GGA-PBE predicts that copper-site silver in intermetallic Pt₂CuAl (P4/mmm) (25% Ag) has a density of states within about 0.4 eV of the Fermi energy of 0.220 states/eV per atom. HSE06@PBE gives the (110) surface of BN (F-43m) (5.1 Å film) a valence band maximum below the vacuum level of 7.43 eV. GGA-PBEsol predicts that the GeSiO₄ (110) surface (I4₁md) (6.5 Å film) has an E_vac − E_CBM of 5.59 eV. r2SCAN+D4 predicts that the (100) surface of Th2Ga (I4/mcm) (11.2 Å film) has a vacuum work function of 2.80 eV.